- hydroxylated monoclinic HfO2(-111), with 2.3 terminal OH and 2.3 bridging OH per nm², surface Hf atom (bonded to 6 O, and to Cl of the adsorbate; 1.5 Å below the adsorbate-free surface's top heavy atom; one of 2 alike) beside intact adsorbed Si2Cl6, coverage 0.76 per nm²: PBEsol ΔSCF on r2SCAN+rVV10 geometries (remark: its lab check passed, but had no case like this; partly dissociated, with a bond stretched by over 18%; at best metastable, as a reacted form is lower; less sure for a transition metal in a compound) Hf 4f7/2 binding energy shift relative to the substrate peak 0.20 eV
- amorphous SiO₂ with 4.1 OH groups/nm², Hf atom (in C9H24HfN3; bonded to 3 N, and to O of the surface) of the adsorbed product of the step O-H* + Hf(NEtMe)4 → O-Hf(NEtMe)3* + HNEtMe, surface coverage 0.69 nm⁻²: HSE06 ΔSCF on r2SCAN+rVV10 geometries (remark: not checked against measurements; one small patch, and a learned potential made the glass; the surface is metastable, as it has a lower form; the product may have lower forms; less sure for a transition metal in a compound) Hf 4f7/2 binding energy minus that of Hf coordinated to 4 N in gas-phase TEMAHf 1.07 eV